Calculated properties

1. rearranged form of bare β-Si3N4(0001), one impact of a neutral 25 eV H atom, incident along the normal, aimed at a point 0.1 Å from the highest Si atom, on a line that passes 0.10 Å from Si 0.6 Å below the top and 1.66 Å from N at the top, slab at 0 K: r2SCAN molecular dynamics (remark: the pseudopotentials make the closest collision's repulsion too low; one trajectory, not a mean) max. H depth relative to the highest host atom (positive below, negative above) -0.05 Å, minimum projectile–N distance along the trajectory 1.68 Å, minimum projectile–Si distance along the trajectory 0.69 Å, energy of the most energetic Si recoil in the target 2.73 eV, energy of the most energetic N recoil in the target 0.68 eV